{"compound": "diamond cubic Si", "expt.": "band gap = 1.1 eV (diamond structure, 0 K)", "method": "rSCAN", "calculated bandgap energy [eV]": 0.78}
{"compound": "SnBaS2", "space_group": "P2_1/c, No. 14", "system": "substitutional lanthanum on the barium site (La_Ba), 1-in-8 replacement", "method": "PET-OMat-S+D3(BJ) (machine-learned potential)", "substitutional energy [eV]": -0.15}
{"compound": "(10-10) w-AlN surface", "system": "film thickness 16.3 Å", "method": "DFT (PBEsol)", "remark": "doubtful: it includes the strain energy of another functional's geometry", "E_surf [J/m^2]": 2.29}
{"compound": "PtSnS4", "space_group": "C2/m, No. 12", "system": "2D form, layer count 1", "method": "DFT (PBE)", "electron affinity (EA) [eV]": 4.93}